Simulation summary

Within rev-vdW-DF2, AlH(N(CH3)2) adsorbed on Al/Rh-terminated RhAl(110) is found to have a minimum bond length from adsorbed-species aluminum to surface rhodium of 2.40 Å, a shortest Al_ads–Al_surf distance of 2.91 Å, a minimum bond length from adsorbed-species hydrogen to surface rhodium of 1.65 Å, an Al–N bond distance in the adsorbate of 1.78 Å, a maximum C-N bond length within the adsorbate of 1.46 Å and an Al–H bond distance in the adsorbate of 2.01 Å.